Simulation summary

Formula & System & Method & Remark & Energy of substitution [eV] \\
\hline
NbW2S6 & chlorine dopant on a sulfur site (next to 1 Nb and 2 W) in a sheet, site fraction 1/30 & r2SCAN+D3(BJ) & doubtful: it includes the strain energy of another functional's geometry & -0.35 \\